tetragonal Ag5Cl8Cu (space group I-4)
functional: HSE06
computed band gap in one spin channel: 3.42 eV

orthorhombic HoTe3 (space group Cmcm)
functional: r2SCAN+rVV10
elastic stiffness C11: 106 GPa
elastic stiffness C12: 12.3 GPa
elastic stiffness C13: 73.1 GPa
elastic stiffness C22: 60.7 GPa
elastic stiffness C23: 11.3 GPa
elastic stiffness C33: 109 GPa

triclinic F8GaZn2 (space group P-1)
functional: r2SCAN+rVV10
2p-projected electron count per F site in the occupied bands: 5.6
F 2p-band center vs. EF (occupied states): -2.15 eV

low-temperature tetragonal NiO4Pr2
functional: r2SCAN+U
net magnetic moment excluding 4f moments: 0.00 μB per formula unit

hexagonal IrLuSn (space group P-62m)
functional: r2SCAN
DOS(EF): 0.56 per eV per atom

orthorhombic Ba3FSb2 (space group Cmcm)
functional: r2SCAN+rVV10
Drude plasma frequency: 2.30 eV
rms electron group velocity at EF: 4.89 ×10⁵ m/s
ρλ: 52.0 ×10⁻¹⁶ Ω m²
smallest intraband plasma frequency: 0.09 eV
maximum plasma energy ħω_p: 3.19 eV
best-axis ρλ: 33.3 ×10⁻¹⁶ Ω m²

cubic Cu4PdSr (space group F-43m)
functional: r2SCAN
interband imaginary permittivity ε″ at 0.5 eV: 3.2
interband imaginary permittivity ε″ at 0.75 eV: 23
interband imaginary permittivity ε″ at 1 eV: 83
interband imaginary permittivity ε″ at 1.25 eV: 49
interband imaginary permittivity ε″ at 1.5 eV: 24
interband imaginary permittivity ε″ at 2 eV: 12

monoclinic Se5Te2Tl4 (space group Cm)
functional: r2SCAN+rVV10
volume: 31.4 Å^3/atom

monoclinic Ba2Hg3Sn (space group Cm)
functional: r2SCAN
5p-projected electron count per Ba site in the occupied bands: 6.0
Ba 5p-band center vs. EF (occupied states): -14.28 eV
5d-projected electron count per Hg site in the occupied bands: 10
Hg 5d-band center vs. EF (occupied states): -7.60 eV
5s-projected electron count per Sn site in the occupied bands: 1.8
Sn 5s-band center vs. EF (occupied states): -7.06 eV

hexagonal CaGa3Ni2 (space group P6/mmm)
functional: r2SCAN
3d-projected electron count per Ni site in the occupied bands: 8.9
Ni 3d-band center vs. EF (occupied states): -1.87 eV
4s-projected electron count per Ga site in the occupied bands: 1.1
Ga 4s-band center vs. EF (occupied states): -6.97 eV
4p-projected electron count per Ga site in the occupied bands: 2.6
Ga 4p-band center vs. EF (occupied states): -3.53 eV

orthorhombic AlCuSc2 (space group Amm2)
functional: r2SCAN
mean atoms-in-molecules (AIM) charge on Sc: 1.40 e
mean atoms-in-molecules (AIM) charge on Cu: -1.83 e
mean atoms-in-molecules (AIM) charge on Al: -0.97 e

hexagonal MnScSn (space group P-62m)
functional: r2SCAN
DOS(EF): 0.66 per eV per atom

LaMnCoP2 (space group I-4m2)
functional: r2SCAN
log-log slope of magnetic moment versus volume: 1.92
bulk modulus: 88.0 GPa

YbAu3 (space group Pmmn)
functional: r2SCAN
log-log slope of magnetic moment versus volume: -0.42
bulk modulus: 100 GPa

monoclinic BiCl6Na3 (space group C2)
functional: r2SCAN+rVV10
me* along b: 1.2 mₑ
me* (10° from [100]): 1.4 mₑ
electron mass 10° off the ab-plane normal: 8.5 mₑ

triclinic Ag2BiCuF8 (space group P-1)
functional: r2SCAN+U
N(EF) with SOC: 0.38 per eV per atom

orthorhombic AgAs2CuSe4 (space group Fmm2)
functional: r2SCAN+rVV10
real part of the dielectric function at 633 nm: -7.0
imaginary permittivity ε″ at 633 nm: 14

NdSmCl3 (space group C2/m)
functional: r2SCAN+rVV10 shifted to the HSE06 gap
remark: 4f levels left out
computed E_onset − Eg: 0.04 eV
direct absorption onset at α = 10 μm⁻¹: 1.39 eV
absorption coefficient at 589 nm from direct transitions: 23 per μm
limiting efficiency of a 0.5-micrometre-thick solar cell based on the direct absorption spectrum: 31.7 %

Mo2Ir2PtB5 (space group Imm2)
functional: r2SCAN
Drude plasma frequency: 3.57 eV
rms electron group velocity at EF: 3.57 ×10⁵ m/s
ρλ: 15.3 ×10⁻¹⁶ Ω m²
smallest intraband plasma frequency: 2.66 eV
maximum plasma energy ħω_p: 4.27 eV
best-axis ρλ: 11.7 ×10⁻¹⁶ Ω m²

Y5BSe4 (space group I4/m)
functional: r2SCAN
mean atoms-in-molecules (AIM) charge on Y: 1.73 e
mean atoms-in-molecules (AIM) charge on B: -2.47 e
mean atoms-in-molecules (AIM) charge on Se: -1.54 e

monoclinic BaCuS3Y (space group P21/m)
functional: r2SCAN
effective hole mass parallel to b: 0.57 mₑ
hole effective mass mh* at 8° to the [101] axis: 12 mₑ

triclinic CaF12Sb2 (space group P-1)
functional: GW (G₀W₀@r2SCAN)
computed energy gap: 10.12 eV

trigonal H4Mg3O5 (space group P-3m1)
functional: HSE06
computed energy gap: 5.84 eV

tetragonal Rh2Si2Tm (space group I4/mmm)
functional: r2SCAN
average Bader volume of Tm: 14.7 Å^3
average Bader volume of Rh: 18.6 Å^3
average Bader volume of Si: 13.8 Å^3

Ti6FeZn5 (space group Immm)
functional: r2SCAN
ρλ along the worst axis: 47.8 ×10⁻¹⁶ Ω m²

triclinic C12H19NO3 (space group P1)
functional: r2SCAN+rVV10
G: 3.2 GPa
Young's modulus E: 8.8 GPa
Poisson's coefficient ν: 0.37
crystal density: 1.26 g/cm^3
bulk modulus: 10.9 GPa
universal anisotropy index A^U: 2.9

orthorhombic LaPt (space group Cmcm)
functional: r2SCAN
compression modulus: 90 GPa

monoclinic BiNaO8S2 (space group P21/m)
functional: r2SCAN
formation energy per atom: -1.64 eV atom⁻¹

tetragonal Co2CrW (space group P4/mmm)
functional: r2SCAN
ρλ along the worst axis: 10.8 ×10⁻¹⁶ Ω m²

monoclinic CsIO8P2 (space group C2/m)
functional: r2SCAN + SOC
valence-band spin splitting Δv: 0.00 meV
valence-band spin-splitting constant: 0.00 eV Å
conduction-band spin splitting: 0.00 meV
spin-splitting coefficient αCB: 0.00 eV Å

TlAg2RhF6 (space group R-3)
functional: r2SCAN
6s-projected electron count per Tl site in the occupied bands: 1.9
mean energy of the filled thallium 6s states measured from the valence band edge: -3.24 eV
6p-projected electron count per Tl site in the occupied bands: 0.5
mean energy of the filled thallium 6p states measured from the valence band edge: -4.37 eV
4d-projected electron count per Ag site in the occupied bands: 9.9
mean energy of the filled silver 4d states measured from the valence band edge: -1.73 eV

orthorhombic LaSc4Se6 (space group Cmcm)
functional: HSE06
computed energy gap: 0.00 eV